Computed values

HSE run on ZrRuCoGa (#216) finished: ΔEf = -0.57 eV/atom
DD-RSH-CAM run on B₈P₆SbAs (#38), -3.6% [001] uniaxial strain, lateral dimensions fixed finished: theoretical lowest direct bandgap = 1.420 eV
r²SCAN run on FeNi₂Ga (#123), 5 GPa finished: magnetization M = 0.96 μB per atom; vs experimental value: FeNi2Ga (orthorhombic martensite) at ambient pressure: saturation moment per atom = 0.792 μB (5 K)
r²SCAN run on MoFe₈ (#139) (remark: doubtful) finished: electronic density of states near the Fermi level (within about 0.2 eV) = 1.040 states/eV per atom, spin polarisation in the vicinity of the Fermi level = -61.76 %, max. atomic spin moment ms = 2.353 μ_B
DFT-LDA run on TiOF (#92), with the lattice vectors of VOF finished: max. atomic spin moment ms = 1.051 μ_B
r²SCAN run on Mg₂BeCd₃Te₆ (#156), -1.5% (0001) biaxial strain finished: hole effective mass mh* harmonically averaged over directions = 0.343 m_0, elastic strain energy = 3.527 meV/atom, average of the two in-plane principal stresses (tension taken as positive) = -1.097 GPa
HSE run on Pt₃Ni₅Ge₃Si₅ (#8) finished: electronic density of states near the Fermi level (within about 0.4 eV) = 0.229 states/eV per atom
r²SCAN run on AgCuF₆ (#149), +2.4% shear deformation between [11̄00] and [0001] finished: optical reflectance for 589 nm light = 39.71 %, index of refraction at 589 nm = 1.814, k at 589 nm = 2.029, index of refraction at 193 nm = 0.782, k at 193 nm = 0.193
vdW-DF2 run on MnNi₁₀ (#12), under uniaxial strain of +3.6% in the [010] direction finished: magnetization M = 0.78 μB per atom
MACE-MPA-0 (machine-learned potential) run on HgGa₄P₄Te (#160) finished: single-crystal elastic constant C44 = 20.75 GPa, Poisson's ratio (Voigt–Reuss–Hill average) = 0.328, longitudinal acoustic velocity (polycrystalline average) = 4.459 km/s, transverse wave speed cT in a polycrystalline solid = 2.258 km/s, θD from elastic constants = 264.2 K
WC run on PdPtNi₆ (#187), NM calculation finished: electronic density of states near the Fermi level (within about 0.2 eV) = 3.000 states/eV per atom
HSE run on Ba₃RuFe₂Se₉ (#164) finished: magnetization M = 0.91 μB per atom